Computed values

1. Ba3AlAs3 [Cmce]: r²SCAN+rVV10 occupied As 4p band center relative to the valence band maximum -1.38 eV
2. barium manganese zirconium telluride Ba2MnZrTe5 [Cmc2_1, No. 36]: r²SCAN+rVV10 occupied Te 5s band center relative to the valence band maximum -10.46 eV, electron occupation of the 5p subshell per tellurium atom 4.9, occupied Te 5p band center relative to the valence band maximum -2.03 eV
3. pavonite (AgBi3S5): DFT (r2SCAN) occupied S 3p band center relative to the valence band maximum -2.88 eV
4. sodium thallium copper iodide NaTlCuI3 [P2_1/m, No. 11]: r²SCAN+rVV10 occupied I 5p band center relative to the valence band maximum -2.32 eV